Simulation summary

Formula	Symmetry	Case	Functional	Remark	Result	measured
rhombohedral MoSiC2	R3m	-	optB88-vdW	-	density of states within about 0.2 eV of the Fermi level 0.423 states/eV per atom; mean Fermi velocity 3.019 10⁵ m/s	-
monoclinic Pb2BiPS6	C2/m	in the unit cell of Pb2BiSbS6	RPBE	doubtful	density of states within about 0.2 eV of the Fermi level 0.440 states/eV per atom	-
MnRh3B2C2	P-6m2	+2.4% uniaxial strain along [0001]	r²SCAN	-	density of states within about 0.2 eV of the Fermi level 0.267 states/eV per atom	-
cubic PtFe	Pm-3m	-	GGA-PBE	not the ground state	density of states within about 0.2 eV of the Fermi level 1.384 states/eV per atom; mean Fermi velocity 3.190 10⁵ m/s; spin polarisation near the Fermi level -79.36 %; largest spin moment on one atom 2.997 μB	PtFe (CuAuI type, P4/mmm): ordered moment = 2.8 μB (for Fe, 300 K, atomically ordered)
tetragonal K2TaBiS6	P4/mmm	-	GGA-PBEsol	-	density of states within about 0.2 eV of the Fermi level 0.499 states/eV per atom	-
tetragonal AgIn	P4/mmm	-	MS2	-	density of states within about 0.2 eV of the Fermi level 0.335 states/eV per atom; mean Fermi velocity 12.19 10⁵ m/s	-
tetragonal LiLaIn6	P4/mmm	+3% strain along [110], no Poisson relaxation	GGA-PBEsol	-	density of states within about 0.2 eV of the Fermi level 0.497 states/eV per atom	-
tetragonal BaSrIrO4	I4mm	shear strain of +1.5% between the [100] and [001] directions	GGA-PBEsol	-	density of states within about 0.2 eV of the Fermi level 0.529 states/eV per atom; energy relative to the unstrained cell 0.523 meV/atom; shear stress 0.780 GPa	-
V2AlC MAX phase	P63/mmc	-	r²SCAN	-	density of states within about 0.2 eV of the Fermi level 0.542 states/eV per atom	-
LiAgAuSn	F-43m	-	r²SCAN	-	density of states within about 0.2 eV of the Fermi level 0.224 states/eV per atom	-
HfZrNb2N4	P2/m	-	GGA-PBE	-	density of states within about 0.2 eV of the Fermi level 0.344 states/eV per atom	-
trigonal B2NAs	P3m1	-	r²SCAN	-	density of states within about 0.2 eV of the Fermi level 0.015 states/eV per atom	-
trigonal Ge5C3	P3m1	at 8 GPa	GFN1-xTB (tight binding)	-	density of states within about 0.2 eV of the Fermi level 0.372 states/eV per atom	-
Ta3W2C5	Immm	+0.5% biaxial strain in the (001) plane	GGA-PBE	-	density of states within about 0.2 eV of the Fermi level 0.404 states/eV per atom; energy relative to the unstrained cell 1.161 meV/atom; mean in-plane stress, positive in tension 3.243 GPa	-
B2 CoFe	-	-	GGA-PBE	-	density of states within about 0.2 eV of the Fermi level 0.719 states/eV per atom; mean Fermi velocity 3.431 10⁵ m/s; spin polarisation near the Fermi level -61.62 %; shear modulus (Hill average) 92.27 GPa; Young's modulus (Hill average) 238.5 GPa; elastic constant C11 265.1 GPa	-
Fe2P-type Pd2Ge	-	+3% biaxial strain parallel to (10-10)	GGA-PBEsol	-	density of states within about 0.2 eV of the Fermi level 0.247 states/eV per atom; energy relative to the unstrained cell 13.10 meV/atom; mean in-plane stress, positive in tension 4.369 GPa	-
tetragonal Ba2FeTaO6	P4/mmm	-	revPBE	not the ground state	density of states within about 0.2 eV of the Fermi level 0.229 states/eV per atom; spin polarisation near the Fermi level -59.02 %; largest spin moment on one atom 3.552 μB	-
orthorhombic AuSn8Sb	C222	+3% biaxial strain parallel to (100)	GGA-PBEsol	doubtful	density of states within about 0.2 eV of the Fermi level 0.527 states/eV per atom	-
In3NTe3	P-62m	-	GGA-PBEsol	-	density of states within about 0.2 eV of the Fermi level 0.550 states/eV per atom	-
rhombohedral NbSiCSn	R3m	-	DFT-LDA	-	density of states within about 0.2 eV of the Fermi level 0.685 states/eV per atom	-
rhombohedral Zr4C3N	R-3m	-	GGA-PBE	-	density of states within about 0.2 eV of the Fermi level 0.163 states/eV per atom	-
rhombohedral SnSTe	R3m	in the unit cell of WSTe	PBE+D3(BJ)	-	density of states within about 0.2 eV of the Fermi level 0.541 states/eV per atom; mean Fermi velocity 8.351 10⁵ m/s	-
TiReS4	P-6m2	-	r²SCAN	-	density of states within about 0.2 eV of the Fermi level 0.477 states/eV per atom; spin polarisation near the Fermi level 63.68 %; largest spin moment on one atom 0.547 μB	-
Mo4MnFeB4	P4/m	-	GGA-PBE	-	density of states within about 0.2 eV of the Fermi level 0.455 states/eV per atom; spin polarisation near the Fermi level -17.91 %; largest spin moment on one atom 1.923 μB	-